DFT results

[rVV10] GaCl (gallium monochloride) (Cmcm), uniaxially strained by +1.6% along [001], zero transverse strain (remark: without LO-TO splitting): highest Γ-point phonon frequency = 283 cm^-1
[rVV10] C4Te6 (P21/c) (remark: without LO-TO splitting): highest Γ-point phonon frequency = 1379 cm^-1